Computed values

Ti2Rh3, (001) film, about 8 Å thick, with Co for the outermost Rh / DFT-PBEsol / average nearest-neighbor distance ⟨dNN⟩ 2.496 Å / height difference Δz between the highest and lowest atoms 5.377 Å / shortest interatomic distance between a substituted site and the remainder of the film 2.448 Å
V5Al2 (100) surface (C2/m, #12), 4.6 Å thick layer / DFT-r2SCAN / average nearest-neighbor distance ⟨dNN⟩ 2.426 Å / height difference between the highest and lowest nuclei in the film 3.215 Å / separation of the closest pair of atoms 2.193 Å
SrMgHfPt2 (I-4m2), (100) surface, 4.3 Å film / DFT-r2SCAN / average nearest-neighbor distance ⟨dNN⟩ 2.671 Å / height difference between the highest and lowest nuclei in the film 2.724 Å / separation of the closest pair of atoms 2.502 Å
W4AlSe8 (001) surface (F-43m, #216), 15.2 Å thick layer / DFT-r2SCAN / average nearest-neighbor distance ⟨dNN⟩ 2.437 Å / height difference between the highest and lowest nuclei in the film 13.22 Å / separation of the closest pair of atoms 2.404 Å
V4ZnAlC2 (11-20) surface (P-6m2, #187), 5.8 Å thick layer / DFT-r2SCAN / average nearest-neighbor distance ⟨dNN⟩ 2.100 Å / height difference between the highest and lowest nuclei in the film 4.378 Å / separation of the closest pair of atoms 1.902 Å
Nb2CuC (P63/mmc), (11-20) surface, 6.2 Å film / DFT-r2SCAN / average nearest-neighbor distance ⟨dNN⟩ 2.149 Å / height difference between the highest and lowest nuclei in the film 4.645 Å / separation of the closest pair of atoms 2.039 Å
Ag2Al (100) surface (P4/nmm, #129), 5.7 Å thick layer / DFT-r2SCAN / average nearest-neighbor distance ⟨dNN⟩ 2.774 Å / height difference between the highest and lowest nuclei in the film 4.815 Å / separation of the closest pair of atoms 2.712 Å
IrNi3CuAl5 (110) surface (P4mm, #99), 4.1 Å thick layer / DFT-r2SCAN / average nearest-neighbor distance ⟨dNN⟩ 2.453 Å / height difference between the highest and lowest nuclei in the film 2.283 Å / separation of the closest pair of atoms 2.402 Å
Ga-III (110) surface, 18.0 Å thick layer / DFT-r2SCAN / average nearest-neighbor distance ⟨dNN⟩ 2.795 Å / height difference between the highest and lowest nuclei in the film 15.88 Å / separation of the closest pair of atoms 2.782 Å
YScAg4 (100) surface (Cmmm, #65), 7.6 Å thick layer / DFT-r2SCAN / average nearest-neighbor distance ⟨dNN⟩ 2.896 Å / height difference between the highest and lowest nuclei in the film 5.383 Å / separation of the closest pair of atoms 2.812 Å
TiNbO4 (110) surface (I4_1md, #109), 4.7 Å thick layer / DFT-r2SCAN / average nearest-neighbor distance ⟨dNN⟩ 1.868 Å / height difference between the highest and lowest nuclei in the film 4.435 Å / separation of the closest pair of atoms 1.845 Å
CaMgYZn (110) surface (F-43m, #216), 10.4 Å thick layer / DFT-r2SCAN / average nearest-neighbor distance ⟨dNN⟩ 3.066 Å / height difference between the highest and lowest nuclei in the film 8.319 Å / separation of the closest pair of atoms 2.960 Å